DFT results

| crystal | case | functional | remark | result |
|---|---|---|---|---|
| bare cubic TaN(100), distorted | surface Ta atom (bonded to 5 N, and to Cl of the adsorbate; 0.6 Å below the adsorbate-free surface's top heavy atom; one of 3 alike) beside reacted SiHCl3 (split into Cl2HSi (on Ta) and Cl (on Ta)), coverage 0.65 per nm² | RPBE ΔSCF on r2SCAN+rVV10 geometries | its lab check passed, but had no case like this; the thin slab distorts; the surface is metastable, as it has a lower form; the slab is probably too thin, so it may be 0.4 eV off; other products may be lower | Ta 4f7/2 binding energy shift relative to the substrate peak -0.04 eV |
| α-cristobalite SiO2(101) with 4.9 single silanols per nm² | Ta atom (bonded to 5 Cl, and to O of the surface) of intact adsorbed TaCl5, coverage 0.61 per nm² | PBEsol ΔSCF on r2SCAN+rVV10 geometries | not checked against measurements; less sure for a transition metal in a compound | Ta 4f7/2 chemical shift referenced to the tantalum atom bonded to 5 Cl in the free TaCl$_{5}$ molecule -0.88 eV |
| clean (0001) surface of ruthenium | Ta atom (in C8H24N4Ta; bonded to 4 N, and to Ru of the surface) of reacted Ta(NMe2)5 (split into C8H24N4Ta (on Ru) and C2H6N (on Ru)), coverage 0.99 × 10¹⁴ cm⁻² | r2SCAN ΔSCF on r2SCAN+rVV10 geometries | not checked against measurements; other products may be lower; less sure for a transition metal in a compound | core-level Ta 4f7/2 binding-energy shift (relative to Ta bonded to 5 N in gaseous Ta(NMe2)5, after adding the adsorbate-free surface's work function) -0.35 eV; initial-state part of the Ta 4f7/2 shift (relative to Ta bonded to 5 N in gaseous Ta(NMe2)5, after adding the adsorbate-free surface's work function) 2.11 eV; final-state (screening) part of the Ta 4f7/2 shift (relative to Ta bonded to 5 N in gaseous Ta(NMe2)5, after adding the adsorbate-free surface's work function) -2.46 eV |
| hydroxylated α-Al$_{2}$O$_{3}$(0001) surface with 15.3 bridging OH groups per nm² | Ta atom (in C8H24N4Ta; bonded to 4 N, and to O of the surface) of the adsorbed product of the step O-H* + Ta(NMe2)5 → O-Ta(NMe2)4* + HNMe2, coverage 0.73 × 10¹⁴ cm⁻² | PBEsol ΔSCF on r2SCAN+rVV10 geometries | not checked against measurements; the product may have lower forms; less sure for a transition metal in a compound | core-level Ta 4f7/2 binding-energy shift (relative to Ta bonded to 5 N in gaseous Ta(NMe2)5) -0.45 eV |
| clean (110) surface of molybdenum | Ta atom (in Cl4Ta; bonded to 4 Cl, and to 4 Mo of the surface) of the adsorbed product of the step TaCl5 → TaCl4* + Cl*, coverage 0.89 × 10¹⁴ cm⁻² | PBEsol ΔSCF on r2SCAN+rVV10 geometries | not checked against measurements; the product may have lower forms; less sure for a transition metal in a compound | ΔBE(Ta 4f7/2) vs. Ta bonded to 5 Cl in gas-phase TaCl$_{5}$, after adding the work function Φ of the adsorbate-free surface -5.39 eV |